We ran r²SCANh on Zn2SnGePAs3 (P1) and found that its energy of mixing from Zn2Ge2PAs3 and Zn2Sn2PAs3 in the C2 structure is 6.386 meV/atom.